First-principles data

According to HSE06 hybrid DFT, monoclinic Zn2Cd4SeS3Te2 (space group C2) ((001) biaxial strain, ε = -4.5%) has a calculated band gap of 1.5 eV.